Computed values

Task: estimate the DD-PBE0 result for F on O's site in amorphous In-Ga-Zn oxide (In:Ga:Zn = 4:1:1) (at an O site originally bonded to In at 2.07 Å, In at 2.10 Å, In at 2.23 Å) (remark: a learned potential made the glass; not checked against measurements; one site in one model; includes a lasting rearrangement of the glass).
Answer: Fermi level, counted upwards from the conduction band minimum, at which the ion takes two electrons and parts into a neutral O vacancy and a distant ion (charge +1) 0.50 eV

Task: estimate the HSE06 result for the (V_O–Na_Zn) defect complex in zinc monoxide (charge 0, spin 1/2, about Cs symmetry, nucleus: O with 4 Zn at 1.94 to 2.00 Å, 1.94 Å from the atom with the most spin, mean of 2 alike) (remark: this charge is never the stable one).
Answer: net p spin on the atom (in its PAW sphere) 0.017 electrons

Task: estimate the r2SCAN+rVV10 result for a 3-atom rhodium nucleus on the clean IrO2(110) surface (lowest-lying isomer found, unreacted with the support) (remark: this method missed its lab check; may include a change of the surface itself; a much lower form may have been missed; the heaped form may be barely stable, or a saddle; the thin slab distorts).
Answer: binding energy per atom against isolated adatoms (positive if bound) 0.52 eV, energy to detach one atom as an isolated adatom 0.56 eV, energy per atom relative to the bulk metal 1.31 eV and binding energy per atom against free atoms (positive if bound) 4.48 eV

Task: estimate the harmonic transition-state theory on rev-vdW-DF2 result for the reaction Ir(MeCp)(chd)* → Ir(chd)* + (MeCp)* on Ir(211) (chd: 1,3-cyclohexadiene) (remark: this method missed its lab check on barriers; an adsorbate's ring lies on the surface, and has nearly left its metal).
Answer: log10 of the forward rate constant in s⁻¹ (200 °C) 3.9, log10 of the forward rate constant in s⁻¹ (300 °C) 5.5 and log10 of the forward rate constant in s⁻¹ (400 °C) 6.6

Task: estimate the HISS result for a Ge dangling bond (backed by two Ge and one O) near the interface of Al2O3 on Ge(001) (0.3 Å into the Ge from interface 2, the lower (001) face of Ge against Al2O3, total charge 0, reaction: Ge• + NH3 → Ge-NH2 + H) (remark: one path at one site in one model; the bonds that change differ from those named; the released atom ends up bonded, not free; not checked against measurements).
Answer: energy of the final state relative to the neutral dangling bond alone and NH3 in the gas 0.64 eV

Task: estimate the DD-PBE0 on HSE06 geometries result for the (V_Mg–Sc_Mg) defect complex in magnesium monoxide (charge +2, spin 3/2, about C2v symmetry, nucleus: O with 6 Mg at 2.09 to 2.13 Å, 5.12 Å from the atom with the most spin, mean of 2 alike).
Answer: isotropic ¹⁷O hyperfine coupling a -0.74 MHz, axial ¹⁷O hyperfine coupling b (A∥ = a + 2b) -1.51 MHz, quadrupole coupling eQVzz/h of ¹⁷O -0.72 MHz and net spin on the atom (in its Voronoi cell) 0.024 electrons

Task: estimate the ωB97M-V/SMD//B3LYP-D4 with no outer waters result for the aqueous conversion of [VO(H2PO4)(H2O)4]⁺ (distorted octahedral, doublet, ligand bound by 1 phosphoryl O, protonated at phosphoryl O ×2) to [VO(H2PO4)(H2O)3]⁺ (square pyramidal, doublet, ligand bound by 1 phosphoryl O, protonated at phosphoryl O ×2) (balanced by liquid water; ligand, in any protonation state: phosphate) (remark: not checked against measurements).
Answer: standard Gibbs energy change at 25 °C 7.3 kJ/mol

Task: estimate the PBEsol on HSE06 geometries result for the (Zr_Al–N_O) defect complex in alpha-aluminium oxide in R-3c (charge +1, spin 1/2, about C1 symmetry, nucleus: O with 4 Al at 1.85 to 2.02 Å, 2.62 Å from the atom with the most spin).
Answer: isotropic ¹⁷O hyperfine coupling a -10.9 MHz, axial ¹⁷O hyperfine coupling b (A∥ = a + 2b) -9.60 MHz, quadrupole coupling eQVzz/h of ¹⁷O 2.15 MHz and net spin on the atom (in its Voronoi cell) 0.058 electrons

Task: estimate the PBEsol on HSE06 geometries result for B on Si's site next to vanadium (V, which isn't a vacancy) on Si's site in 4H-SiC in P63mc (4H polytype, charge -1, spin 1/2, on the hexagonal site of Si and the quasi-cubic site of Si, about C1 symmetry, nucleus: Si with 4 C at 1.87 to 1.90 Å, 3.2 Å from the atom with the most spin).
Answer: net spin on the atom (in its Voronoi cell) 0.012 electrons

Q: What does TASK give for Sn on Si's site near the interface of SiO2 on Si0.75Ge0.25(001) strained to Si (at a depth of 1.1 Å in amorphous SiO2 from interface 1, 4-fold coordinated by O) (remark: one site in one model; a metastable level in HSE06; the same calculation in HSE06 missed its lab check)?
A: The transition level above valence band of Si0.75Ge0.25 (-1/-2) is 0.44 eV.

Task: estimate the r2SCAN result for a Ga atom (bonded to 4 O; 3.72 Å from the defect) at an O vacancy holding two H (charge 0; as two H on metals; the missing O was bonded to 2 In and 1 Ga; nearest metals Ga at 1.7 Å, In at 2.2 Å, In at 2.2 Å, In at 3.6 Å and Ga at 3.7 Å) in amorphous InGaO_x (In/Ga = 1/1) (remark: such values missed their lab check; a learned potential made the glass; the sign means little, as η is near 1).
Answer: quadrupole coupling C_Q of ⁷¹Ga 19.2 MHz and field-gradient asymmetry η 0.99

Task: estimate the LAK on r2SCAN geometries result for a Ga atom (bonded to 4 O; 2.80 Å from the defect) at interstitial H (charge -1; as H on metal; nearest metals In at 1.9 Å, In at 2.1 Å, Ga at 2.8 Å, In at 3.0 Å and Ga at 3.0 Å) in amorphous phase of In-Ga-Zn-O with 1:4:1 cation stoichiometry (remark: such values missed their lab check; a learned potential made the glass; usually not the lowest form at this charge).
Answer: quadrupole coupling C_Q of ⁷¹Ga 11.2 MHz

Task: estimate the harmonic transition-state theory on RPBE//rev-vdW-DF2 result for the reaction SiH2Cl2* → SiHCl2* + H* on Ni/Si-terminated NiSi(111) precovered with 1.7 CH2CHCH2 per nm² (1.16 nm² cell) (remark: the saddle is mainly another motion than the bond's breaking).
Answer: log10 of the backward rate constant in s⁻¹ (300 °C, per site at unit coverages) -0.7 and log10 of the reaction probability per collision from the gas (300 °C, if the layer doesn't block it) -9.1

Q: What does transition-state theory on r2SCAN+rVV10 give for the reaction B-O + HCl → B-Cl + H-O of one molecule with one B-O bond in borosilicate glass with a 4:15 molar ratio of boron to silicon (model composition Si30B8O72) (at a single typical bond 1.36 Å long, where the attacked boron has 3 B–O bonds and the leaving oxygen has 1 O–B and 1 O–Si bonds 149° apart) (remark: not checked against measurements; the glass is a bond-switching model; may be several orders of magnitude too high; the attacked bond doesn't fully break; no tunnelling or back reaction)?
A: The log10 of the rate constant in s⁻¹ (once the molecule is beside the bond, 25 °C) is -6.0 and the log10 of the rate per bond in s⁻¹ (in equilibrium with the gas at 1 bar, 25 °C) is -9.1.

Q: What does HSE06 give for N on As's site next to S on As's site in zinc-blende GaAs in F-43m (charge 0, spin 1/2, about Cs symmetry, nucleus: N with 4 Ga at 2.04 to 2.08 Å, part of the defect, 2.08 Å from the atom with the most spin) (remark: this charge is never the stable one; probably depends on the cell's size)?
A: The principal ¹⁴N hyperfine value (smallest in size) is 118 MHz, the principal ¹⁴N hyperfine value (middle in size) is 118 MHz, the principal ¹⁴N hyperfine value (largest in size) is 124 MHz and the core-polarization part of the isotropic ¹⁴N hyperfine coupling is 0.49 MHz.

Task: estimate the RPBE on rescaled r2SCAN geometries result for a free-standing wire, 0.74 nm across and running along [10-10], of Cu2Al3 in P-3m1 (21-atom Al13Cu8 repeat unit, axial transport at 300 K) (remark: not checked against measurements; partly reconstructed from the ideal cut).
Answer: ballistic conductance 3.02 G₀, ballistic conductance per cross-sectional area 0.524 ×10¹⁵ S/m², ratio to the bulk's ballistic conductance per area 0.848 and ratio to the bulk's conductivity (at the same constant relaxation time) 0.424

Q: What does r2SCAN+rVV10 give for the tetragonal P42/nmc phase of ZrO2 with 1.56% of the O sublattice left vacant without charge compensation (in-plane lattice fixed to that of the (001)-oriented polar phase under -2% biaxial strain, own lowest-energy orientation, Zr32O63 supercell) (remark: this method missed its lab check)?
A: The energy relative to the polar Pca21 film is 13.3 meV per formula unit.

Task: estimate the RPBE on rescaled rev-vdW-DF2 geometries result for diffusion of subsurface O toward the Si-terminated tetragonal WSi2(112) surface (least strongly bound atom of the O adlayer (4.8 nm⁻², 4 per cell), from its lowest-energy site within 2.15 Å below the surface to its lowest-energy adsorption site, other adatoms remaining on the surface) (remark: not checked against measurements; a lower route may have been missed; the saddle leads to a state with another adatom moved; not the effective barrier, as the route passes a lower minimum that would trap the atom).
Answer: energy of the saddle point relative to the starting site (without zero-point energy) 0.28 eV

Q: What does rev-vdW-DF2 give for a stack of α-In2Se3 (fourfold side up), α-In2Se3 (fourfold side down) and α-In2Se3 (fourfold side down) (bottom to top) in AcBbA CbBaC AbBcA stacking (sites lettered from the bottom, anions in capitals) (remark: not checked against measurements; rough, as the gap is nearly or fully closed; sensitive to the choice of valence shells)?
A: The interlayer binding energy (per interface) is 16.73 meV/Å².

Task: estimate the ωB97M-V//ωB97X-D3(BJ) result for the gas-phase dissociation BCl2(hfac)⁺ → BCl2⁺ + hfac (hfac: hexafluoroacetylacetonato) (remark: not checked against measurements).
Answer: dissociation energy at 0 K 2.69 eV

Q: What does ωB97M-V/C-PCM//B3LYP-D4 give for the wet-etch step in which aqueous NH2O⁻ breaks the SiH(OH)-Si bond on a Si(100)-like edge of the H-capped Si10 cage (extra explicit waters: 3, etchant: 1 M, mechanism: associative) (remark: this method missed its lab check)?
A: The Gibbs energy barrier at 25 °C (largest rise from the reactants or any minimum reached first) is 41.4 kJ/mol and the log10 of the Eyring rate per bond in s⁻¹ (25 °C, 1 mol/L of etchant) is 5.5.

Q: What does r2SCAN with HSE06 band edges give for an Ag_C center in silicon carbodiimide nitride in Aea2 (μ_Ag − μ_Ag(elemental) = 0 eV, μ_C − μ_C(elemental) = 0 eV) (remark: the host itself is unstable; the chemical potentials are unsure; not converged with the cell's size; an unsure finite-size correction; not checked against measurements)?
A: The formation energy with Fermi level at valence band top (charge -3) is 15.96 eV.

Task: estimate the ωB97X-D3(BJ) result for the gas-phase ligand exchange HfF4 + SnCl4 → HfClF3 + SnCl3F.
Answer: Hf-Cl distance (new bond in the first product) 2.34 Å, Hf-Cl Mayer bond order (new bond in the first product) 1.08, Hirshfeld charge on the Hf in the first product 0.96 e, Sn-F distance (new bond in the second product) 1.89 Å, Sn-F Mayer bond order (new bond in the second product) 0.87 and Hirshfeld charge on the Sn in the second product 0.65 e

Task: estimate the LAK on r2SCAN geometries result for an In atom (neighbours O at 2.06, 2.09, 2.09, 2.18, 2.40 and 2.53 Å; nearest metal Ga at 2.95 Å; 2.69 Å from the defect) at interstitial H (charge +1; as a hydroxyl; nearest metals Ga at 2.5 Å, In at 2.6 Å, Ga at 2.6 Å, In at 2.7 Å and In at 2.9 Å) in amorphous In-Ga oxide (In:Ga = 1:2) (remark: such values missed their lab check, which had only other elements; a learned potential made the glass).
Answer: quadrupole coupling C_Q of ¹¹⁵In 422 MHz and field-gradient asymmetry η 0.26